PBE predicts that Nb substituting for W in tetragonal tungsten molybdenum oxide WMoO6 (P4cc) (site fraction 1/4) (remark: doubtful) has a total spin moment ms of the cell of 0.392 Bohr magnetons and a largest single-site spin moment (m_max) of 0.065 Bohr magnetons.
r²SCAN gives a neutral Ti-site vacancy (site 2 of 2) in orthorhombic hafnium niobium titanium oxide HfNbTi2O8 (Cmm2) (24 atoms per supercell) a total spin moment ms of the cell of 0.815 Bohr magnetons and a largest single-site spin moment (m_max) of 0.303 Bohr magnetons.
r²SCAN gives C substituting for N (site 2 of 2) in BN (P-6m2) (4.17% C) a total spin moment ms of the cell of 1 Bohr magnetons and a largest single-site spin moment (m_max) of 0.318 Bohr magnetons.
PBE predicts that C substituting for N (next to 2 Cr and 4 Ti) in CrTiN2 (P4/mmm) (1 in 16) has a total spin moment ms of the cell of 19.96 Bohr magnetons and a largest single-site spin moment (m_max) of 2.453 Bohr magnetons.
PBEsol predicts that As substituting for Si (next to 4 Si) in trigonal GeSi2 (P3m1) (site fraction 1/16) (remark: doubtful: the moment doesn't fit the electron count, so bands are partly filled on this k-mesh) has a total spin moment ms of the cell of 0.556 Bohr magnetons and a largest single-site spin moment (m_max) of 0.027 Bohr magnetons.
r²SCAN predicts that Si substituting for N (site 2 of 6) in monoclinic indium aluminum nitride InAlN2 (Cm) (site fraction 1/18) has a total spin moment ms of the cell of 1 Bohr magnetons and a largest single-site spin moment (m_max) of 0.201 Bohr magnetons.
PBEsol predicts that O substituting for N in layered hexagonal AlN (site fraction 1/24) (remark: doubtful) has a total spin moment ms of the cell of 0.257 Bohr magnetons and a largest single-site spin moment (m_max) of 0.008 Bohr magnetons.
PBEsol gives Bi substituting for Ti in rutile TiO2 (P42/mnm) (site fraction 1/8) (remark: doubtful) a total spin moment ms of the cell of 0.481 Bohr magnetons and a largest single-site spin moment (m_max) of 0.091 Bohr magnetons.